First-principles data

Formula & Space group & Functional & Volume [Å3/atom] \\
\hline
tetragonal Au$_4$RhY$_5$ & P4/mmm & r²SCAN & 22.4 \\
K2PbGe2Se4 & C2/m & GGA-PBEsol & 27.4 \\
tetragonal Al$_{12}$NbTa$_5$Ti$_6$ & I4/mmm & GGA-PBEsol & 16.1 \\
Sc2Hf2PdPt11 & I4/mmm & r²SCAN & 15.9 \\
Fr4NaLi3Te4 & I-42m & PET-MAD-S 1.6 (machine-learned potential) & 37.7 \\
tetragonal Ag$_2$Pd$_5$Sc & I4/mmm & r2SCAN+D3(BJ) & 15.6 \\
tetragonal Hg$_2$MgTe$_4$Zn & P-4m2 & MACE-MPA-0 (machine-learned potential) & 34.6 \\
monoclinic C$_2$Ge$_3$SiSn$_2$ & Pm & r²SCAN & 19.7 \\
hexagonal Fe$_2$Mg & P6$_3$/mmc & EAM (force field) & 15.2 \\
Cd2TiO4 & P4322 & MACE-MPA-0 (machine-learned potential) & 13.5 \\
orthorhombic FePt$_2$Zr$_5$ & Pbam & GGA-PBEsol & 19.1 \\
Zn2AlNO2 & Cmc21 & GGA-PBEsol & 11.3 \\